Simulation summary

AlFeRu$_2$ (Fm-3m), tetrahedral magnetic structure by HSE06 (remark: doubtful) => energy referenced to the calculation started from parallel spins 83.81 meV per Fe atom